{"compound": "Pca2_1 ZrO2 (011) slab in vacuum (10 cation layers)", "system": "polar axis: c, adsorbates: none, face labels: as-cut polarization", "method": "r2SCAN+rVV10", "remark": "not checked against measurements; the film left that phase as it relaxed, and what it became depends on the search", "mean metal–ligand bond distance ⟨d⟩ in metal layer 1 numbered from the positive polar face [Å]": 2.117, "mean metal–ligand bond distance ⟨d⟩ in metal layer 2 numbered from the positive polar face [Å]": 2.145, "mean metal–ligand bond distance ⟨d⟩ in metal layer 3 numbered from the positive polar face [Å]": 2.124, "mean metal–ligand bond distance ⟨d⟩ in metal layer 4 numbered from the positive polar face [Å]": 2.134, "mean metal–ligand bond distance ⟨d⟩ in metal layer 5 numbered from the positive polar face [Å]": 2.129, "mean metal–ligand bond distance ⟨d⟩ in metal layer 6 numbered from the positive polar face [Å]": 2.129}
{"compound": "m-HfO2 (011) slab in vacuum (P21/c, 8 cation layers)", "system": "1 O per face in a 37 Å² surface unit cell, each replaced with 2 Cl", "method": "r2SCAN+rVV10", "remark": "not checked against measurements", "average bond distance in metal layer 1 counting inward from the surface (mean of top and bottom) [Å]": 2.166, "average bond distance in metal layer 2 counting inward from the surface (mean of top and bottom) [Å]": 2.117, "average bond distance in metal layer 3 counting inward from the surface (mean of top and bottom) [Å]": 2.123, "average bond distance in metal layer 4 counting inward from the surface (mean of top and bottom) [Å]": 2.123}
{"compound": "a free-standing (-111) film of 5 cation layers cut from monoclinic (P21/c) Hf0.5Zr0.5O2", "system": "Hf and Zr in alternate planes, 2×1 cell, bare", "method": "r2SCAN+rVV10", "remark": "not checked against measurements", "average bond distance in metal layer 1 counting inward from the surface (mean of top and bottom) [Å]": 2.115, "average bond distance in metal layer 2 counting inward from the surface (mean of top and bottom) [Å]": 2.135, "average bond distance in metal layer 3 counting inward from the surface (mean of top and bottom) [Å]": 2.133}